Calculated properties

Crystal & Symmetry & System & Functional & Remark & Result \\
\hline
Ta$_{4}$ZrC$_{5}$ & No. 87 & neutral $\mathrm{V_{Ta}}$ center, 30-atom cell & DFT-PBE & - & density of states within about 0.4 eV of the Fermi energy 0.250 states/eV per atom \\
MoSi2-type Ti2Zn & I4/mmm & Cd substituting for Zn, 1 in 9 & LAK & doubtful: it includes the strain energy of another functional's geometry & substitution energy 0.87 eV \\